DFT results

Calculations on a Nb2CN(11-20) slab (P-6m2, No. 187) (6.0 Å thick film) with PBEsol yield a theoretical Eg of 0.00 eV.

Calculations on an ordered Sn0.25Si0.75(100) slab (Pmn21, No. 31) (H-terminated 6.0 Å slab) with BLYP yield a theoretical Eg of 1.57 eV.

Calculations on an ultrathin sheet of GeIn2Te4 (R-3m, No. 166) (1 monolayer) with optB88-vdW yield a theoretical Eg of 0.00 eV.

Calculations on the (110) surface of calcium hydride (CaH2) (Fm-3m, No. 225) (17.1 Å thick film) with HSE06 yield a theoretical Eg of 1.44 eV.